First-principles data

Compound & Symmetry & Method & Remark & Bulk modulus [GPa] \\
\hline
Hg$_4$S$_2$SeTe & I$\bar{4}$ & PET-MAD-S 1.6 (machine-learned potential) & - & 48 \\
LaYRuPd & F-43m & PBEsol & - & 101 \\
Cl$_6$MgSbTl & P312 & LDA & doubtful: it relaxed to a cell whose proportions differ from the given one's by over 8% & 23 \\
Pb$_2$Si & P3m1 & PBEsol & - & 40 \\